Computed values

r2SCAN on r2SCAN+rVV10 geometries run on dried amorphous SiO2 substrate with exposed, strained silicon sites and 1.4 × 10¹⁴ free OH groups per cm², C atom (in C4H10N; bonded to 2 H, N and C; one of 2 alike) of reacted SiH2(NEt2)2 (split into C4H12NSi (on O) and C4H10N (on Si)), at a coverage of 0.69/nm² (remark: one small patch, and a learned potential made the glass; the surface is metastable, as it has a lower form; other products may be lower) finished: net Bader charge of the carbon atom in the ground state = 0.37 e, QTAIM charge of C in the presence of the core hole, including the hole's charge = -0.72 e, Bader electrons gained by the adsorbate upon core-hole creation (overestimates the charge transfer) = 0.10, highest minus lowest initial-state C 1s core-level shift (CLS) among like atoms = 0.13 eV